First-principles data

crystal & space group & case & theory & remark & result & experiment \\
\hline
gas-phase reaction TaF2Cl3 → TaFCl3 + F & - & - & a collision-limit estimate on PBE0-D3(BJ) & not checked against measurements & log10 of an upper bound on the high-pressure rate constant in s⁻¹ (200 °C) -39.6; log10 of an upper bound on the high-pressure rate constant in s⁻¹ (300 °C) -29.5; log10 of an upper bound on the high-pressure rate constant in s⁻¹ (400 °C) -22.4 & - \\
HfF4 (amorphous) & - & reaction Hf* + 4 F* + 3 CH4(g) → Hf vacancy + HfF(CH3)3(g) + 3 HF(g) at a top Hf atom (originally bonded to 6 F), 1.39 nm² supercell & rev-vdW-DF2//r2SCAN+rVV10 & r2SCAN+rVV10 missed its lab check on which materials etch; one site of one small amorphous model & overall reaction energy per atom removed 9.28 eV & - \\
amorphous HfO2 with 6.7×10¹⁴ OH/cm² & - & reaction O-H* + HfCl4 → O-HfCl3* + HCl at a full inhibitor layer of aniline (bound by aniline + OH* → C6H6N* + H2O; 4.2 per nm²), surface cell area 1.19 nm² & HSE06-D3(BJ)//r2SCAN+rVV10 & not checked against measurements; one patch of a glass that a learned potential made & transition-state energy (relative to the separated reactants) 0.52 eV; activation barrier (from the adsorbed state) 1.20 eV; shift of the transition-state energy by the inhibitor (inhibited less uninhibited surface, each at its best site) 2.29 eV; reaction energy (from the separated reactants to the adsorbed products) -0.81 eV; reaction energy (from the separated reactants to the separated products) -0.52 eV & - \\
CsCl-type MgRh & Pm-3m & - & RPBE & - & lattice constant a 3.153 Å & a = 3.099 Å (CsCl type, 298 K) \\
ZrO2 (Pca2₁) doped with Si at 3.12% of the cation sublattice & - & σ = 0, Zr31SiO64 SQS (one configuration), monodomain, direction 1 = longest axis, direction 3 = +P defined from the fluorite structure & HSE06 & not checked against measurements & elastic constant C44 82 GPa; elastic constant C55 61 GPa; elastic constant C66 105 GPa & - \\
vapor-phase elimination of atomic H from CF3SH to give CF3S & - & parent molecule: trifluoromethanethiol & B2GP-PLYP-D3(BJ)//ωB97X-D3(BJ) & not checked against measurements & bond dissociation energy at 0 K 3.74 eV & - \\
a shorted capacitor of polar (Pca21) HfO2 (001) between N-ended NbN(111) electrodes & - & 8 cation planes thick, rock-salt NbN strained to fit the film, abrupt single-domain model, polarization counted from cubic fluorite, at the interface that the polarization points toward & r2SCAN+rVV10 & not checked against measurements; an electrode reconstructed; the film reconstructed here & areal density of contacts from the film's O to the electrode's Nb 2.5 per nm²; shortest length of contacts from the film's O to the electrode's Nb 2.03 Å; mean length of contacts from the film's O to the electrode's Nb 2.03 Å; areal density of contacts from the film's Hf to the electrode's N 15.3 per nm²; shortest length of contacts from the film's Hf to the electrode's N 2.28 Å; mean length of contacts from the film's Hf to the electrode's N 2.53 Å & - \\
O vacancy with added H near the interface of SiO2 on the polar faces of 4H-SiC & - & 0.9 Å into the a-SiO2 from interface 1, (0001) Si face of 4H-SiC in contact with SiO2 & HSE06 & one site in one model; a metastable level; the passivant doesn't stay bonded at the defect; this method missed its lab check & transition level above valence band of 4H-SiC (+3/+2) 0.81 eV & - \\
thermal ALD of Ru on Ru(0001) from Ru(cymene)(chd), then O2, then NH3 & - & doses: 10 Pa for 2 s then 100 Pa for 10 s then 100 Pa for 10 s, with 5 s purges, chd: 1,3-cyclohexadiene, cymene: p-cymene & a mean-field microkinetic model on optB88-vdW//rev-vdW-DF2 (worse than guessing on published processes) & this model missed its lab check; the model has no sink for the precursor's carbon, so any that stays limits growth; self-limited growth & net Ru growth per cycle (400 °C) 1.7 atoms/nm² & - \\
gaseous ZnH(OSiMe3)⁻ & - & doublet, anion of: hydrido(trimethylsiloxo)zinc & ωB97X-D3(BJ) & - & zero-point energy 3.246 eV & - \\
the gas-phase dissociation SiH(vinyl) → Si(vinyl) + H & - & - & r2SCAN-D4//ωB97X-D3(BJ) & not checked against measurements & bond dissociation energy at 0 K 3.01 eV & - \\
α-quartz silicon dioxide & - & C_O-Ge_Si associate, charge -1, spin 1/2, about C1 symmetry, nucleus: Ge with 3 O at 1.78 Å and 1 C at 1.82 Å, part of the defect, 1.82 Å from the atom with the most spin & DD-PBE0 on HSE06 geometries & - & quadrupole coupling eQVzz/h of ⁷³Ge 80.7 MHz; net spin on the atom (in its Voronoi cell) 0.033 electrons & - \\
oxygen vacancy in 5:1:3 amorphous In-Ga-Zn oxide (In:Ga:Zn cation ratio) & - & model 5 (168 atoms/cell), Fermi level at E_C, reservoir ½O2 & HSE06 (relaxed in HSE06) & a learned potential made the glass; not checked against measurements; corrected for the glass's own relaxation & formation energy at the most stable site (charge 0) 2.21 eV & - \\
dissociation of adsorbed SiCl3N(C(CH3)(NCH(CH3)2))(CH(CH3)2) into adsorbed iPr-amd and adsorbed SiCl3 on Co/Si-terminated CoSi(100) & - & iPr-amd: N,N'-diisopropylacetamidinate & harmonic transition-state theory on rev-vdW-DF2 & this method missed its lab check on barriers; only an estimate, as no saddle converged; further bonds break past the saddle & log10 of the backward rate constant in s⁻¹ (300 °C, per site at unit coverages) -12.0; log10 of the reaction probability per collision from the gas (300 °C) -5.5 & - \\
adsorbed layer of CH3O on Al-terminated Al3Ta(110) & - & supercell area of 1.4 nm² & r2SCAN+rVV10//rev-vdW-DF2 & not checked against measurements & mean formation energy per adsorbate (0.7 per nm², against CH4(g), H2O(g) and H2(g)) -0.38 eV; mean formation energy per adsorbate (2.9 per nm², against CH4(g), H2O(g) and H2(g)) -0.46 eV; mean formation energy per adsorbate (4.3 per nm², against CH4(g), H2O(g) and H2(g)) -0.39 eV; mean formation energy per adsorbate (5.7 per nm², against CH4(g), H2O(g) and H2(g)) -0.34 eV; mean formation energy per adsorbate (7.2 per nm², against CH4(g), H2O(g) and H2(g)) -0.26 eV; mean formation energy per adsorbate (8.6 per nm², against CH4(g), H2O(g) and H2(g)) -0.20 eV & - \\
bare Pt(111) surface & - & MoCl5 adsorbed on a full inhibitor layer of acetylacetone (enol) (bound by Hacac → C5H7O2* + ½ H2; 2.4 per nm²), surface cell area 1.67 nm² & transition-state theory on r2SCAN+rVV10 & not checked against measurements; with estimated vibrations & Arrhenius activation energy of molecular desorption (400 °C) 1.10 eV; log10 of the prefactor of molecular desorption in s⁻¹ (400 °C) 18.2; log10 of the rate constant of molecular desorption in s⁻¹ (250 °C) 7.6; log10 of the rate constant of molecular desorption in s⁻¹ (400 °C) 10.0; log10 of the rate constant of molecular desorption in s⁻¹ (550 °C) 11.4 & - \\
Si0.5Ge0.5(100), with OH on each dimer's Si and H on its Ge, on alternate sides of the row & - & etch step (*Ge)(*GeH)(*Si)Si(OH) + HCl(g) → (*Ge)(*GeH)SiCl(OH) + *SiH (HCl breaking the Si-Si back bond), at the Si that starts bonded to O at 1.66, Si at 2.36, Ge at 2.40 and Ge at 2.47 Å, whose 2.36 Å bond breaks, 1.22 nm² cell & transition-state theory on RPBE//r2SCAN+rVV10 & r2SCAN+rVV10 missed its lab check on barriers; a lower path may exist; one random arrangement of the alloy & log10 of the rate of crossing the barrier in s⁻¹ (from the gas at 1 Torr, per free site, 25 °C) -21.6; log10 of the rate of crossing the barrier in s⁻¹ (from the gas at 1 Torr, per free site, 250 °C) -11.4; log10 of the rate of crossing the barrier in s⁻¹ (from the gas at 1 Torr, per free site, 600 °C) -5.8; log10 of the rate constant of crossing the barrier in s⁻¹ (from the adsorbed state, 25 °C) -13.2 & - \\
aluminum (Al) & Fm-3m & B interstitial at the (111) intrinsic stacking fault & RPBE on rescaled r2SCAN geometries (VASP) & not checked against measurements & segregation energy (on the lowest site in the fault, negative if bound) -0.431 eV & - \\
tetragonal P42/nmc HfO2 with Mg and Ta substituting 6.25% and 12.5% of the cations, respectively & - & zero stress, one Hf26Ta4Mg2O64 special quasirandom structure (SQS) & r2SCAN & the same calculation in r2SCAN+rVV10 missed its lab check; the tetragonal cell is distorted, and is tetragonal only on average; functionals disagree widely & mean static permittivity (at fixed strain) 42.9; lowest principal static permittivity (at fixed strain) 18.8; middle principal static permittivity (at fixed strain) 50.7; highest principal static permittivity (at fixed strain) 59.3 & - \\
2H-molybdenum disulphide & P6_3/mmc & O_S-Ta_Mo associate, 2H polytype, at the measured lattice, charge -1, Cs symmetry, local vibrational mode: the 3rd highest of 3 & r2SCAN & may lie within the host's longitudinal optical band & share of the mode's kinetic energy (on the defect's O) 0.87; share of the mode's kinetic energy (on a Mo 2.08 Å from the defect's O, the higher in share of 2 such) 0.05; share of the mode's kinetic energy (on a Mo 2.08 Å from the defect's O, the lower in share of 2 such) 0.05; angle of the motion from the c axis (for the defect's O) 90 degrees & - \\
the gas-phase reaction AgCp + H2O → Ag(OH) + CpH & - & - & ωB97M(2)//PBE0-D3(BJ) & not checked against measurements; the saddle lies below the separated products; the barrier from the reactants' complex may be much higher & activation enthalpy at 298 K (one step, from separated reactants) 12.4 kJ/mol & - \\
aqueous equilibrium [Sn(H2O)6]⁴⁺ + Cl⁻ ⇌ [SnCl(H2O)5]³⁺ + H2O & - & - & ωB97M-V/SMD//B3LYP-D4 with no outer waters & this method missed its lab check; the method's mean absolute error on like measurements is 8.1 log units & log10 of the binding constant at 25 °C 21.7; standard Gibbs energy of reaction at 25 °C -123.6 kJ/mol & - \\
bare anatase TiO2(101) & - & surface Ti atom (bonded to 5 O, and to Br of the adsorbate; 0.5 Å below the adsorbate-free surface's top heavy atom) beside reacted HBr (split into Br (on Ti) and H (on O)), coverage 0.86 per nm² & HSE06 ΔSCF on r2SCAN+rVV10 geometries & its lab check passed, but had no case like this; its calibration, in a metal, may not carry over; other products may be lower; less sure for a transition metal in a compound & core-level Ti 2p3/2 binding energy (from the vacuum level of the adsorbate-free surface, calibrated to one measured line) 463.50 eV & - \\
In-Ga-Zn oxide (amorphous, 10:1:1 metal atomic ratio) & - & In atom (bonded to 6 O; 3.22 Å from the defect) at interstitial H (charge -1; as a hydroxyl; nearest metals In at 2.6 Å, Ga at 2.6 Å, Ga at 2.8 Å, In at 2.8 Å and In at 3.1 Å) & HSE06 on r2SCAN geometries & such values missed their lab check, which had only other elements; a learned potential made the glass; it may ionize in a larger cell; metals trap two of the electrons, and in HSE06 such forms are almost never as stable as charge +1; includes a lasting rearrangement of the glass & quadrupole coupling C_Q of ¹¹⁵In -250 MHz & - \\
tin substituting for boron next to an adsorbed hydrogen atom in suspended monolayer h-BN & - & - & HSE06 & such sites, shapes and spins missed their lab check & distance from the Sn atom to its nearest neighbour, N (charge 0) 2.09 Å; Bader charge of the Sn atom (charge 0) 1.23 e; distance from the H atom to its nearest neighbour, N (charge 0) 1.01 Å; Bader charge of the H atom (charge 0) 0.45 e; net spin moment (charge -1) 1 μB; distance from the Sn atom to its nearest neighbour, N (charge -1) 2.18 Å & - \\
the reaction AlH2(acac)* → AlH2* + acac* on Cu(111) & - & acac: acetylacetonate & harmonic transition-state theory on rev-vdW-DF2 & this method missed its lab check on barriers; only an estimate, as no saddle converged; further bonds break past the saddle & log10 of the forward rate constant in s⁻¹ (200 °C) -7.9; log10 of the forward rate constant in s⁻¹ (300 °C) -4.1; log10 of the forward rate constant in s⁻¹ (400 °C) -1.5; log10 of the backward rate constant in s⁻¹ (300 °C, per site at unit coverages) 11.7; log10 of the reaction probability per collision from the gas (300 °C) -9.8 & - \\
CH3C(CH3)CH3(ads) on RuAl(100) with Al termination & - & - & rev-vdW-DF2 & - & shortest bond from adsorbate C to surface Al 2.08 Å; C-C bond length within the adsorbate 1.53 Å & - \\
ordered Ga0.125Al0.875N & Cm & Mg_Ga center, chemically ordered alloy, elemental reservoirs (Δμ_i = 0 for all species) & r2SCAN with HSE06 band edges & not checked against measurements & formation energy with Fermi level in mid gap -0.01 eV; most stable charge with Fermi level in mid gap -1 e & - \\
M-phase (P21/c) Hf0.5Zr0.5O2 (100) film with 6 layers of metal ions and vacuum on both sides & - & hafnium and zirconium occupying alternate planes, 1 HF added to each face of the 27 Å² cell & HSE06 on r2SCAN+rVV10 geometries & not checked against measurements & surface energy (mean of both faces, relative to the crystal and free HF at 0 K) 0.43 J/m²; energy relative to the bulk monoclinic (P21/c) phase and free HF at 0 K 122.7 meV per cation; energy change from the bare film (per HF taken up, negative if favorable) -2.200 eV & - \\
the reaction Si2Cl6* → SiCl2SiCl3* + Cl* on Si-terminated Mo3Si(110) & - & - & r2SCAN+rVV10//rev-vdW-DF2 & not checked against measurements & reaction energy (each species adsorbed separately) -1.23 eV & - \\
isolated neutral Ne–K atom pair & - & b = 0 trajectory on the lowest electronic state found, as a function of relative translational energy & scalar-relativistic CCSD(T) & not checked against measurements & distance of closest approach (at 1000 eV) 0.3844 Å; distance of closest approach (at 3000 eV) 0.234 Å & - \\
isolated neutral Mo–Ag atom pair & - & lowest-energy state found, with respect to the isolated atoms & scalar-relativistic PBE0 & not checked against measurements & interaction energy (0.7 Å apart) 959.7 eV; interaction energy (0.8 Å apart) 560.0 eV; interaction energy (0.9 Å apart) 333.7 eV; interaction energy (1 Å apart) 205.3 eV; interaction energy (1.1 Å apart) 129.8 eV; interaction energy (1.2 Å apart) 83.79 eV & - \\